1. B4 N3 P1 in P3m1: PET-OMat-S (machine-learned potential) bulk modulus K 259 GPa
2. fcc Pt: DFT (LDA) bulk modulus K 302 GPa; vs expt.: bulk modulus 278 GPa (compressibility)
3. AlGaS3 in R32: DFT-PBEsol bulk modulus K 99 GPa
4. K1 Na2 S3 in Amm2: PET-MAD-S 1.6 (machine-learned potential) bulk modulus K 25 GPa
5. Al1 C1 Mn1 V1 in P3m1, ordered, space group P3m1, 33% unlike pairs: MACE-MPA-0 (machine-learned potential) bulk modulus K 165 GPa
6. Cu2AlGaO4 in Imm2: SevenNet-0 (machine-learned potential) bulk modulus K 162 GPa
7. N1 Ti1 in Fm-3m, keeping the HfN lattice: DFT-PBEsol bulk modulus K 108 GPa; vs expt.: unstrained N1 Ti1 (rock-salt, Fm-3m): bulk modulus 318 GPa
8. ordered W$_{0.5}$Mo$_{0.5}$N in P-3m1: PET-OMat-S (machine-learned potential) bulk modulus K 366 GPa
9. Pb2 S6 Sn1 Zr1 in Cm: MACE-MPA-0 (machine-learned potential) (remark: doubtful: it relaxed to a cell whose proportions differ from the given one's by over 8%) bulk modulus K 29 GPa
10. Hg1 Mg3 S3 Se1 in P3m1: PET-OMat-S (machine-learned potential) bulk modulus K 51 GPa
11. Ba1 O3 Se1 in P2$_{1}$/m: DFT-PBEsol bulk modulus K 49 GPa
12. O7 S1 Si2 Zr2 in Cm: SevenNet-l3i5 (machine-learned potential) bulk modulus K 105 GPa
13. Al3 Co1 in P4/mmm: DFT-PBE bulk modulus K 105 GPa
14. MnPtAgAl in F-43m: MACE-MPA-0 (machine-learned potential) bulk modulus K 149 GPa
15. ordered ZrS$_{1.5}$Se$_{0.5}$ in P3m1: PET-OMat-S+D3(BJ) (machine-learned potential) bulk modulus K 40 GPa
16. Cd3Zn2S3Se2 in Cm: PET-OMAD-S (machine-learned potential) bulk modulus K 61 GPa
17. ordered Sn$_{0.2}$Si$_{0.8}$C in P3m1: PET-OMat-S (machine-learned potential) bulk modulus K 179 GPa
18. Al2 Ge2 Ni7 in P-6m2: MACE-MPA-0 (machine-learned potential) bulk modulus K 155 GPa
19. Cd1 O3 Zn2 in P6$_{3}$mc: DFT (r2SCAN) bulk modulus K 129 GPa
20. rock-salt YBi in Fm-3m: DFT-PBEsol bulk modulus K 60 GPa
21. Al5 As3 Ga1 N3 in P3m1, keeping the GaAl$_{5}$N$_{3}$P$_{3}$ lattice: MACE-MPA-0 (machine-learned potential) bulk modulus K 141 GPa
22. B1 YN: r2SCAN+rVV10 bulk modulus K 173 GPa
23. ordered In$_{0.5}$Al$_{0.5}$Sb in R3m, keeping the GaAlSb$_{2}$ lattice: PET-OMat-S (machine-learned potential) bulk modulus K 65 GPa
24. ThPtSn in F-43m: SevenNet-l3i5 (machine-learned potential) bulk modulus K 99 GPa
25. Al1 Cr4 N3 in P6$_{3}$/mmc: PET-OMat-S (machine-learned potential) bulk modulus K 199 GPa
26. wurtzite InN: SevenNet-l3i5 (machine-learned potential) bulk modulus K 126 GPa; vs expt.: bulk modulus 140 GPa (wurtzite, X-ray)
27. Sb1 Sc1 Se2 Te1 in R3m: PBE+D3(BJ) bulk modulus K 41 GPa
28. MnFeB2 in Pmc21: MACE-MPA-0 (machine-learned potential) bulk modulus K 197 GPa
29. In3 P4 Tl1 in P3m1: SevenNet-0 (machine-learned potential) bulk modulus K 54 GPa
30. Al1 Co1 Ni1 in Cm: PET-OMat-S (machine-learned potential) bulk modulus K 167 GPa
31. CsBa2AsBr2 in P-6m2: DFT-PBE bulk modulus K 20 GPa
32. Bi1 La1 O6 Ti2 in P4/mmm: SevenNet-l3i5 (machine-learned potential) bulk modulus K 158 GPa